First-principles data

GGA-PBEsol gives atomic site-swapping disorder in cubic trinickel silicide (Ni3Si) (space group Pm-3m) (long-range order parameter S = 0.74 (S = 1 fully ordered, S = 0 fully random), ferromagnetic starting moments) a minimum interatomic distance r_min for Si-Si pairs of 2.46 Å, a shortest Si–Ni distance of 2.25 Å and a minimum interatomic distance r_min for Ni-Ni pairs of 2.37 Å. GGA-PBEsol predicts that amorphous Ni2Si (melt-quenched, begun with parallel moments) (remark: a learned potential made the glass) has a shortest d(Si–Si) of 2.41 Å, a shortest Si–Ni distance of 2.15 Å and a shortest d(Ni–Ni) of 2.32 Å.